First-principles data

* the gas-phase dissociative electron attachment e⁻ + B(vinyl)2 → B(vinyl) + C2H3⁻: ωB97M-V//ωB97X-D3(BJ) (remark: not checked against measurements) 0 K thermochemical threshold energy 3.33 eV
* the reaction Si2H6* → SiH3SiH2* + H* on Mo(110) precovered with 5.3 Cl per nm², 1.12 nm² cell: harmonic transition-state theory on RPBE//rev-vdW-DF2 (remark: the layer rearranges into a higher form than its reference, and a lower one may exist; an adsorbate has partly split; an adsorbed state may be short-lived) common logarithm of the rate constant of the back reaction in s⁻¹ per site, at 300 °C and unit coverages 13.1
* amorphous InGaZnO4 (cooled at 3 K/ps), O atom (bonded to 1 Ga and 3 Zn; 3.42 Å from the defect) at an O vacancy (charge +2; the missing O was bonded to 2 In and 1 Ga; nearest metals In at 2.5 Å, In at 2.6 Å, Ga at 2.6 Å, Ga at 3.2 Å and Zn at 3.2 Å): HSE06 on r²SCAN geometries (remark: such values missed their lab check; a learned potential made the glass) electric quadrupole coupling constant C_Q of the O-17 nucleus -2.40 MHz
* [MnF5]²⁻ in aqueous solution, square pyramidal, quintet: ωB97M-V/SMD//B3LYP-D4 with no outer waters q_IAO(Mn) 1.77 e, ⟨q_IAO⟩ of the F ligands -0.75 e, spin population ρs(Mn) 3.77
* gaseous ZrF, name: zirconium monofluoride: r²SCAN-D4//ωB97X-D3(BJ) (remark: not checked against measurements) negative-ion vertical detachment energy 0.93 eV
* dissociation of [Cu(OH)(H2O)5]⁺ into [Cu(OH)2(H2O)3], H2O and H⁺ in water: ωB97M-V/C-PCM//B3LYP-D4 with no outer waters and a literature proton hydration energy (remark: the same calculation in ωB97M-V/SMD missed its lab check) pKa (25 °C) 7.8
* oxygen at an asymmetric Σ75 (3 -4 0)/(2 -11 10) grain boundary with a misorientation of 52.2° in CsCl-type RuAl, lowest arrangement found, 4.5 solute atoms per nm²: PBEsol + Landauer transport (remark: the same calculation in r2SCAN missed its lab check on pure metals' clean boundaries; the solute changed the boundary's structure; a lower structure may exist; without spin, though a magnetic state lies lower) RA_doped − RA_clean 0.64 fΩ m², specific resistance 1.92 fΩ m², average reflection probability R for electrons incident from the (3 -4 0) grain 72.3 %, average reflection probability R for electrons incident from the (2 -11 10) grain 72.4 %, G/A (Landauer) 0.3769 ×10¹⁵ S/m²
* near-interfacial V_O defect containing 2 added H atoms, a-Al2O3 on a-InGaZnO4, z = 2.5 Å into amorphous InGaZnO4, with z = 0 at interface 2: TASK (remark: one site in one model; the passivant doesn't stay bonded at the defect; includes a wider rearrangement of the stack; an unsure charge correction; the same calculation in HSE06 missed its lab check) thermodynamic transition level ε(+4/+2) relative to the valence band maximum of amorphous InGaZnO4 1.33 eV
* scission of surface-bound CHC into surface-bound CH and a carbon adatom on the Co/Si termination of CoSi2(110): optB88-vdW//rev-vdW-DF2 (remark: the same calculation in rev-vdW-DF2 missed its lab check) Ea from the adsorbed reactant 1.59 eV
* a shorted capacitor of polar (Pca21) Hf0.5Zr0.5O2 (001) between Co-ended CoSi2(001) electrodes, 8 cation planes thick, ordered alloy, fluorite-type CoSi2 strained to fit the film, abrupt single-domain model, polarization counted from cubic fluorite: self-consistent HSE06 on r²SCAN+rVV10 geometries (remark: the same calculation in HSE06 missed its lab check; the electrode is strained by up to 5.1%; a hybrid is unreliable in the metal) electron barrier height for polarization directed away from the interface 2.04 eV, Φn (P pointing toward the interface) 3.35 eV, depth of the valence-band maximum below the electrode Fermi level (P away from the interface) 3.75 eV, p-type Schottky barrier with polarisation pointing towards the interface 2.44 eV
* reactant complex of the gas-phase reaction MoOF4 + Si(OH)3(Si(OH)3) → MoO(Si(OH)3)F3 + SiF(OH)3, singlet; second reactant: a molecular model of an oxygen vacancy, which is an Si-Si bond; surface modeled: silica: ωB97X-D3(BJ) length of the Mo–F bond that is cleaved in the reaction 1.86 Å, Mo-F Mayer bond order (bond broken by the reaction) 0.86, breaking Si–Si bond length 2.33 Å, Mayer bond order of the silicon–silicon bond that breaks during the reaction 0.87, d(Mo–Si) for the bond formed by the reaction 3.62 Å, Mayer bond index of the Mo-Si bond that the reaction creates 0.00
* an extra Na atom in amorphous La2Si2O7, charge +1, mean over cells: r²SCAN (remark: a learned potential made the glass) Q_Bader(Na) at the initial minimum of the migration path 0.88 e, total magnetisation at the starting point of the migration path 0 Bohr magnetons, NN distance of Na (initial state, IS, of the migration path) 2.27 Å, strain energy of the amorphous host at the initial state of the hop 0.66 eV
* the reaction TaF5* + Si* → TaF4* + SiF* on Si-terminated TaSi2(10-12): RPBE//rev-vdW-DF2 Ea relative to separately adsorbed reactants 0.93 eV
* amorphous In-Ga-Zn-O (In:Ga:Zn = 10:1:1), In atom (neighbours O at 2.08, 2.11, 2.21, 2.23 and 2.43 Å; H at 1.87 Å; nearest metal In at 3.11 Å; 1.87 Å from the defect) at interstitial H (charge -1; as H on metal; nearest metals In at 1.9 Å, In at 2.2 Å, In at 2.6 Å, In at 3.2 Å and In at 3.3 Å): r²SCAN (remark: not checked against measurements; a learned potential made the glass; usually not the lowest form at this charge; without the cell's charged background, about 0.2 eV higher per unit of positive charge; with the core hole its sign may differ) initial-state In 1s core-level shift (CLS) from the mean In binding energy in the defect-free film -0.04 eV, In 1s binding energy shift in the initial-state approximation, relative to the same atom without the defect 0.15 eV
* 3C-CSi, nitrogen in an interstitial position, minimum-energy configuration at every charge state: HSE06 (remark: not checked against measurements) change in defect formation energy at -1.5% volumetric strain under hydrostatic deformation, charge state 0 251 meV, change in defect formation energy at +1.5% volumetric strain under hydrostatic deformation, charge state 0 -243 meV, change in defect formation energy at -2% biaxial strain in the (001) plane, most favorable orientation, charge state 0 35 meV, change in defect formation energy at +2% biaxial strain in the (001) plane, most favorable orientation, charge state 0 -637 meV, strain-induced shift in formation energy for the lowest-energy defect orientation, uniaxial stress along [110], -1% strain, q = 0 -5 meV, strain-induced shift in formation energy for the lowest-energy defect orientation, uniaxial stress along [110], +1% strain, q = 0 -170 meV
* Langmuir–Hinshelwood step NH* + O* → OH* + N* on Si-terminated NbSi2(10-12): optB88-vdW//rev-vdW-DF2 (remark: not checked against measurements; the surface itself rearranges) reaction energy at infinite separation of the adsorbed species 0.92 eV
* surface reaction C6H6(ads) → cyclo[CCHCHCHCHCH](ads) + H(ads) on Cu(111): r²SCAN+rVV10//rev-vdW-DF2 (remark: the same calculation in rev-vdW-DF2 missed its lab check) Ea from the adsorbed reactant 1.59 eV, apparent activation energy relative to the gas-phase reactant 0.78 eV
* one Al atom on free-standing monolayer h-BN with a six-atom hole (one ring) whose 6 rim atoms each carry one H, adsorbed state, relaxed: r²SCAN+rVV10 Bader charge of Al 0.50 e, Hirshfeld spin moment of Al 0.45 Bohr magnetons, total magnetic moment 1 Bohr magnetons, closest Al–N distance 2.33 Å, closest Al–B distance 2.42 Å
* the aqueous cleavage of the Si-N bond of Si(NH2)2(OH)-NHSiH3 (a cluster model of silicon nitride) by F⁻ with NH4⁺, 3 further explicit waters, etchant at 1 mol/L, its parts already together, associative path: ωB97M-V/SMD//B3LYP-D4 (remark: this method missed its lab check; in ωB97M-V/SMD it lies below a neighboring minimum, so is no barrier from that side) ΔG(separated reactants → TS2) at 25 °C (H transfer) 26.3 kJ/mol, ΔG(separated reactants → H-transfer TS3) at 25 °C -0.5 kJ/mol
* gas-phase reaction CuI + N2H4 → Cu(NH2NH) + HI: collision-limit rate theory on ωB97M-V//ωB97X-D3(BJ) (remark: this method missed its lab check on rates; no saddle was found, and the real rate may be far lower; the pair may be trapped as a complex) upper bound on log10(reaction probability per collision) at 100 °C (high-pressure limit) -26.4, upper bound on log10(reaction probability per collision) at 200 °C (high-pressure limit) -20.7, upper bound on log10(reaction probability per collision) at 300 °C (high-pressure limit) -17.1, upper bound on log10(reaction probability per collision) at 400 °C (high-pressure limit) -14.5
* gaseous Co(thd)3, thd: 2,2,6,6-tetramethyl-3,5-heptanedionato: PBE0-D3(BJ) electric dipole moment 0.39 D, HOMO energy, E_HOMO -6.27 eV, calculated HOMO-LUMO separation 5.23 eV, vibrational zero-point energy 2235.7 kJ/mol, S°(298 K) 1077 J/(mol K), harmonic vibrational frequency of the most intense IR band 1642 cm-1
* (101) face of alpha-cristobalite SiO2 carrying 4.9 hydroxyls per square nanometre as single silanols, Hf atom (bonded to 4 Br, and to 2 O of the surface) of intact adsorbed HfBr4, 0.61 nm⁻² coverage: PBEsol ΔSCF on r²SCAN+rVV10 geometries (remark: not checked against measurements; less sure for a transition metal in a compound) ΔBE(Hf 4f7/2) vs. gas-phase HfBr4 (reference Hf bonded to 4 Br) -0.82 eV
* polar orthorhombic (Pca21) ZrO2 with Sr on 3.12% of the cation sites and compensating vacancies on 1.56% of the O sites, clamped to the polar phase's (111) plane at +2% biaxial strain, in its own lowest orientation, one quasi-random Zr31SrO63 cell: HSE06 on r²SCAN+rVV10 geometries (remark: not checked against measurements) calculated electronic band gap (counting any defect levels) 5.07 eV
* near-interface oxygen vacancy in a-Al2O3/a-InGaZn4O7, 1.0 Å into the amorphous InGaZn4O7 from interface 1, total charge +1, reaction: H in the O vacancy → the vacancy + H on a nearby anion: r²SCAN (remark: one path at one site in one model; only H's modes are counted; not checked against measurements) zero-point energy correction to the forward activation energy, with hydrogen -0.063 eV, zero-point energy of the transition state minus that of the reactant state, with deuterium -0.044 eV, ΔZPE of the reverse barrier with hydrogen -0.182 eV, ZPVE correction to the reverse reaction barrier with D -0.129 eV, zero-point energy of the products minus that of the reactants, with hydrogen 0.119 eV, ZPE correction to the reaction energy (D) 0.084 eV